Computed values

scheelite-type lead molybdenum oxide
functional: DFT-PBEsol
ΔEf: -1.85 eV per atom
experimental value: formation enthalpy = -1052.3 kJ/mol (wulfenite, 298 K)

LuSbO4 [C2/c]
functional: r²SCAN+D3(BJ)-ATM
ΔEf: -2.60 eV per atom

Sn2SiGe3 [Cm]
functional: PBEsol+SOC
remark: doubtful: it includes the strain energy of another functional's geometry
ΔEf: 0.05 eV per atom

BeZnSe2 [P-4m2]
functional: MACE-MPA-0 (machine-learned potential)
ΔEf: -0.74 eV per atom

KBaBi [F-43m]
functional: RPA@r²SCAN
ΔEf: -0.83 eV per atom

Sc4As3Se [Cmmm]
functional: r²SCAN+SOC
ΔEf: -1.72 eV per atom

Ba2H2BrI [P4mm]
functional: PBEsol+D3(BJ)
ΔEf: -1.82 eV per atom

CsSrInBr6 [P312]
functional: DFT-r2SCAN
ΔEf: -1.84 eV per atom

Rb2CsTeH [P4/mmm]
functional: DFT (LDA)
ΔEf: -0.74 eV per atom

Y3Sc5O4 [C2]
functional: DFT-PBEsol
ΔEf: -2.01 eV per atom

ZrNbGaC [P63mc]
functional: r²SCAN+SOC
ΔEf: -0.76 eV per atom

Hg4MgS4Se [R3m]
functional: PBEsol+D3(BJ)
ΔEf: -0.42 eV per atom

YGaO2Se [P4mm]
functional: TM
remark: doubtful: the cell isn't fully relaxed
ΔEf: -2.34 eV per atom

KRbSe [F-43m]
functional: DFT-PBEsol
ΔEf: -1.06 eV per atom

HfTaCS [P-6m2]
functional: r²SCAN+SOC
ΔEf: -1.19 eV per atom

BeCd2SSe2 [P3m1]
functional: DFT-PBEsol
ΔEf: -0.40 eV per atom

BaMgAg2Al [Imm2]
functional: DFT-HSE06
ΔEf: -0.17 eV per atom

MoPt2Zn [P4/mmm]
functional: DFT-HSE06
ΔEf: -0.51 eV per atom

disodium tetrachloromercurate [Cmmm]
functional: DFT-r2SCAN
ΔEf: -1.53 eV per atom

Ge4SSe2Te [P2/m]
functional: SevenNet-0 (machine-learned potential)
ΔEf: -0.14 eV per atom

RbSeO4 [P-1]
functional: PBEsol+D3
remark: doubtful: it includes the strain energy of another functional's geometry
ΔEf: -1.05 eV per atom

CaZnAl [P-62m]
functional: DFT-PBEsol
ΔEf: -0.28 eV per atom

Mg3CdSTe3 [R3m]
functional: PBEsol+D3(BJ)
ΔEf: -0.76 eV per atom

BaYCuSe3 [Cmcm]
functional: DFT-r2SCAN
ΔEf: -1.85 eV per atom

AlGeP [R3m]
functional: revTPSS
remark: doubtful: it includes the strain energy of another functional's geometry
ΔEf: -0.33 eV per atom

W3Ru [Pm-3n]
functional: DFT-r2SCAN
ΔEf: 0.11 eV per atom

KNaCu2Se2 [P-3m1]
functional: LAK
remark: doubtful: it includes the strain energy of another functional's geometry
ΔEf: -0.80 eV per atom

MoTaAlC [P-6m2]
functional: DFT-HSE06
remark: doubtful: it includes the strain energy of another functional's geometry
ΔEf: -0.42 eV per atom

BeZn3S2Se2 [R3m]
functional: DFT-PBEsol
ΔEf: -0.77 eV per atom

InGaAlP3 [P3m1]
functional: DFT-PBEsol
ΔEf: -0.37 eV per atom

CsCdP [P-6m2]
functional: DFT (LDA)
ΔEf: -0.42 eV per atom

Cu3Al [I4/mmm]
functional: RPA@r²SCAN
ΔEf: -0.18 eV per atom
experimental value: Cu3Al (phase not stated): formation enthalpy = -16.8 kcal/mol, or -0.182 eV/atom (298 K)